With PBEsol, we obtain for Mo2CoNi in Pmmm (remark: doubtful: it includes the strain energy of another functional's geometry) a ΔHf of 0.0 eV atom⁻¹.
With PBE, we obtain for the (100) tetragonal Ni2SrGe2 surface in I4/mmm, no. 139 (6.3 Å film) a computed electronic band gap of 0.0 eV. In the lab, bulk Ni2SrGe2 (ThCr2Si2 type, I4/mmm) shows a band gap of 0 eV (a metal, no gap).
With HSE06@PBE, we obtain for Mg_{Sn}^0 (site 1 of 3) in monoclinic SnMgO2 in Pm, no. 6 (24-atom cell) a computed widest DOS gap near the Fermi level EF of 2.244 eV and a computed highest occupied to lowest unoccupied eigenvalue gap of 2.244 eV.
Calculations on the (11-20) surface of SrAlGeH in P3m1 (4.2 Å film) with optB88-vdW yield an electron affinity of 3.3 eV.
Calculations on a 2D sheet of Bi2Sb2SeS3Te2 with HSE06@PBE yield a computed widest DOS gap near the Fermi level EF of 1.490 eV and a computed highest occupied to lowest unoccupied eigenvalue gap of 1.490 eV.
Calculations on the (10-10) surface of TaNbC2 in P-3m1 (13.5 Å film) with r2SCAN+SOC (remark: doubtful) yield a N(E) within ~0.2 eV of EF of 0.418 states/eV per atom.
Calculations on the (10-10) GaN surface (11.2 Å film) with HSE06@PBE yield a computed smallest valence-to-conduction band gap at the same k-point of 2.651 eV. In the lab, bulk GaN (wurtzite, P63mc) shows a band gap of 3.45 eV (298 K).
With r2SCAN, we obtain for the (101) tetragonal Bi2O2Se surface in I4/mmm, no. 139 (11.2 Å film) a computed smallest valence-to-conduction band gap at the same k-point of 1.873 eV.
Calculations on the (001) orthorhombic NbPS surface in Immm, no. 71 (11.9 Å film) with PBEsol yield an average nearest-neighbor distance of 2.435 angstrom, a geometric slab thickness excluding atomic radii of 10.63 angstrom and a smallest interatomic separation of 2.244 angstrom.
With PBE, we obtain for a 2D sheet of GeTe an electron affinity of 3.4 eV.
Calculations on the (100) orthorhombic ordered Ta0.5Nb0.5N surface in Imm2, no. 44 (7.2 Å film) with optB88-vdW (remark: doubtful: it includes the strain energy of another functional's geometry) yield an E_surf of 3.6 J/m^2.
With PET-OMAD-S (machine-learned potential), we obtain for Ga_{Cd} in tetragonal ordered Cd0.5Zn0.5S in P-4m2, no. 115 (1 in 8) an energy of substitution of 0.4 eV.
With PBE, we obtain for a (001) film of ZnPt (about 7 Å thick, with Al for the outermost Pt) (remark: doubtful) a N(E) within ~0.2 eV of EF of 0.324 states/eV per atom.
Calculations on the (11-20) trigonal ordered Cd0.5Hg0.5Te surface in P3m1, no. 156 (9.2 Å film) with PET-MAD-S 1.6 (machine-learned potential) yield an E_surf of 0.2 J/m^2.
With PBE, we obtain for In_{i}^0 in rhombohedral ordered InP0.75As0.25 in R3m, no. 160 (32-atom cell) a computed highest occupied to lowest unoccupied eigenvalue gap of 0.000 eV.
Calculations on rhombohedral ZnSiO3 in R3c, no. 161 with PBEsol yield a Debye characteristic temperature from elastic data of 831.5 K.
With PBEsol, we obtain for Fe substituting for Al in Al in I4/mmm (1 in 36) a N(E) within ~0.4 eV of EF of 0.429 states/eV per atom, a spin polarization ratio near the Fermi energy of -5.10 %, a cell spin magnetic moment of 0.923 μB and a maximum spin magnetic moment on a single atom of 1.062 μB.
With PBE, we obtain for the (010) surface of HfZrO4 in P21/m (5.4 Å film) an electron affinity of 2.5 eV.
With r2SCAN, we obtain for trigonal Mg4GeSiO8 in P3m1, no. 156 an a-axis length of 5.956 angstrom and a unit-cell parameter c of 4.856 angstrom.
Calculations on O_{F} in orthorhombic WKN2F in Pmmm, no. 47 (1 in 6) with vdW-DF-cx (remark: doubtful: it includes the strain energy of another functional's geometry) yield an energy of substitution of -0.9 eV.
Calculations on the (110) surface of chalcopyrite AgGaSe2 in I-42d (6.3 Å film) with PBEsol yield an average nearest-neighbor distance of 2.412 angstrom, a geometric slab thickness excluding atomic radii of 4.985 angstrom and a smallest interatomic separation of 2.314 angstrom.
With PBE+D3(BJ), we obtain for a 2D sheet of rhombohedral MoSeTe in R3m, no. 160 (1 layer) a ΔHf of -0.3 eV atom⁻¹.
With r2SCAN+rVV10, we obtain for a 2D sheet of trigonal Zr2HfSe6 in P-31m, no. 162 (1 layer) (remark: doubtful: it includes the strain energy of another functional's geometry) a ΔHf of -1.5 eV atom⁻¹.
Calculations on the (110) cubic PtMnSb surface in F-43m, no. 216 (8.8 Å film) with BLYP yield a N(E) within ~0.2 eV of EF of 0.339 states/eV per atom, a spin polarization ratio near the Fermi energy of 52.88 % and a maximum spin magnetic moment on a single atom of 4.056 μB.